NiZnZr6 (#200)
functional: PBEsol
volume: 19.4 Å³/atom

Al5Co2PtRu2 (#99), -1.2% uniaxial strain along [001]
functional: MACE-MPA-0 (machine-learned potential)
energy relative to the unstrained cell: 1.471 meV/atom
uniaxial stress, positive in tension: -3.080 GPa

Ba4Cr5O14Sr (#164)
functional: PBE+U
lattice constant a: 5.798 Å
lattice constant c: 12.01 Å

MgO3Zn2 (#119), +1.2% biaxial strain in the (001) plane
functional: revPBE
energy relative to the unstrained cell: 1.172 meV/atom
mean in-plane stress, positive in tension: 1.198 GPa